Simulation summary

At the harmonic transition-state theory on RPBE//rev-vdW-DF2 level, the dissociation of adsorbed CO2 into adsorbed CO and O on O-precovered Mo(110) (10.7 O atoms per nm²) (lateral cell area: 1.12 nm²) (remark: the layer has a lower arrangement that the search missed; any barrier to entering the layer is left out) shows a log10(sr) at 300 °C, with sr the reactive sticking coefficient without blocking by the layer of -8.8.